bare bixbyite In2O3(111), recoil ejection of In from the surface, single trajectory, In bonded to 5 O atoms of the slab and 0.87 Å lower than the highest atom, given 15.89 eV of kinetic energy along the outward normal, 1.78 nm² supercell, T = 0 K / r2SCAN molecular dynamics / increase in potential energy at t = 90.52 fs 9.23 eV / increase in potential energy at t = 108.52 fs 9.94 eV / increase in potential energy at t = 126.52 fs 10.53 eV / increase in potential energy at t = 147.52 fs 11.06 eV / increase in potential energy at t = 168.52 fs 11.30 eV
H transport along the coincidence interface of Cu(111) with TaN(0001) of WC type, Ta-terminated, near-coincidence 4:3 cell, rotated through 30°, TaN layer under -0.6% and -0.6% in-plane strain / DFT-r2SCAN (remark: this method missed its lab check; an idealized interface) / ΔE$_{seg}$ (reference: most stable solute site in bulk Cu, negative = segregation favored) -0.62 eV
CH2F2 adsorbed on Rh(100) / optB88-vdW//rev-vdW-DF2 (remark: the same calculation in rev-vdW-DF2 missed its lab check) / binding energy to the surface (negative if bound) -0.29 eV / ΔE$_f$ (vs. HF(g), CH$_4$(g), H$_2$(g)) 1.36 eV
zinc selenide, zinc–selenium divacancy, charge -2, atom: Zn with 4 Se at 2.38 to 2.49 Å, 3.9 Å from the defect / DFT-r2SCAN / ground-state q$_{Bader}$(Zn) 0.78 e / Bader charge difference Δq of Zn (defective minus pristine crystal) -0.02 e